Computed values

Within r2SCAN+rVV10, an inhibitor layer of pinacolborane (bound by HBpin + H* → BC6H12O2* + H2) on amorphous Al2O3 with 7.2 OH/nm² (1.11 nm² slab cell, inhibitor loading 0.9 molecules/nm²) (remark: one patch of a glass that a learned potential made; the slab has a lower form) is found to have a mean B-O bond length to the surface of 1.32 Å, a mean net Bader charge of the largest adsorbed fragment per molecule of 0.81 e and a change in surface dipole moment per simulation cell from the uninhibited surface (positive when its positive end faces outward) of 0.17 e Å.